Formula	Case	Functional	Remark	Result
Σ83 (735)[11-2] symmetric tilt grain boundary in rock-salt TiN	-	r2SCAN	not checked against measurements	work of separation 3.09 J m⁻²
bcc Mo(110)/O/bcc Mo(110) junction with 55.2 O atoms per nm²	stacking from bottom to top, close-packed rows parallel	PBEsol	the same calculation in r2SCAN missed its lab check; an idealized interface; the parted faces rebuild; a lower structure may exist	separation energy per unit area at the weakest plane 1.10 J m⁻²
hcp Hf (112̄5)[11̄00] symmetric tilt grain boundary	-	r2SCAN	not checked against measurements; a lower structure may exist; may depend on the cell's size	work of separation 3.52 J m⁻²
Σ13 (31-40) twin boundary in WC-type WC	-	RPBE	not checked against measurements	work of separation 4.10 J m⁻²
(213̄2) twin boundary in WC-type MoP	-	PBEsol	not checked against measurements	work of separation 3.05 J m⁻²
(213̄3) twin boundary in osmium with the hexagonal close-packed structure	-	r2SCAN	not checked against measurements	work of separation 5.67 J m⁻²
the Σ21 (4-21)[11-2] symmetric tilt grain boundary in diamond-cubic Si	-	HSE06	not checked against measurements	work of separation 2.49 J m⁻²
[11̄0]-axis Σ3 (772̄)/(1 1 10) asymmetric tilt CSL boundary in W (bcc)	-	PBEsol	not checked against measurements	work of separation 6.21 J m⁻²
Σ59 (553)[1-10] symmetric tilt grain boundary in CsCl-type RuAl	-	r2SCAN	not checked against measurements	work of separation 4.17 J m⁻²
the Σ29 (423)[11-2] symmetric tilt grain boundary in fcc Cu	-	PBEsol	not checked against measurements	work of separation 2.74 J m⁻²
the CsCl-type IrAl(110) / 7.9 N atoms per nm² / CsCl-type IrAl(110) junction	listed from the bottom up, close-packed rows parallel	RPBE	the same calculation in r2SCAN missed its lab check; an idealized interface; the parted faces rebuild; a lower structure may exist	separation energy per unit area at the weakest plane 1.94 J m⁻²
(437̄2) twin boundary in ruthenium with the hexagonal close-packed structure	-	PBEsol	not checked against measurements	work of separation 5.47 J m⁻²
Ir-Ir contact between fcc (111) faces with interfacial H at 12.1 at/nm²	bottom-up layer sequence, 0° between close-packed rows, leads aligned with one another	r2SCAN	this method missed its lab check; an idealized interface; it has moments that may be an artifact	separation energy per unit area at the weakest plane 3.65 J m⁻²
Σ53 (6-41)[11-2] symmetric tilt grain boundary in CsCl-type RhAl	-	RPBE	not checked against measurements	work of separation 2.27 J m⁻²
CsCl-type NiAl(110)/3.4 F atoms per nm²/CsCl-type NiAl(110) junction	stacking from bottom to top, close-packed rows parallel	PBEsol	the same calculation in r2SCAN missed its lab check; an idealized interface; the parted faces rebuild	separation energy per unit area at the weakest plane 3.10 J m⁻²
Si-terminated fluorite CoSi₂(111) joined to a like-terminated fluorite CoSi₂(111) slab through 14.7 × 10¹⁴ atoms cm⁻² of oxygen	bottom to top, close-packed rows parallel, leads twinned	r2SCAN	this method missed its lab check; an idealized interface; the parted faces rebuild	separation energy per unit area at the weakest plane 1.29 J m⁻²
Σ7 (41-50)[0001] symmetric tilt grain boundary in hcp Zr	-	PBEsol	not checked against measurements; a lower structure may exist; the work of separation may be too high; may not be converged; the cut leaves faces that lie above the crystal's plain ones; may depend on the cell's size; the boundary is a wide layer	work of separation 3.57 J m⁻²
the (011) twin boundary in C54 TiSi2	with a the shortest axis and c the longest	PBEsol	not checked against measurements	work of separation 4.16 J m⁻²
the (11-22)[1-100] symmetric tilt grain boundary in hcp Re	-	RPBE	not checked against measurements	work of separation 6.04 J m⁻²
Σ29 symmetric tilt GB with boundary plane (520) and rotation axis [001] in face-centred cubic Rh	-	r2SCAN	not checked against measurements	work of separation 3.98 J m⁻²
Σ97 (978)[11-2] symmetric tilt grain boundary in bcc Ta	-	r2SCAN	not checked against measurements; may depend on the cell's size	work of separation 4.47 J m⁻²
the Σ37 (750)[001] symmetric tilt grain boundary in bcc Nb	-	r2SCAN	not checked against measurements	work of separation 3.84 J m⁻²
the C49 ZrSi2(001) / 7.3 F atoms per nm² / C49 ZrSi2(001) junction	listed from the bottom up, close-packed rows parallel	RPBE	the same calculation in r2SCAN missed its lab check; an idealized interface; the parted faces rebuild; a lower structure may exist	separation energy per unit area at the weakest plane 0.56 J m⁻²
(332)[1-10] symmetric tilt grain boundary in θ-CuAl2	-	PBEsol	not checked against measurements	work of separation 2.56 J m⁻²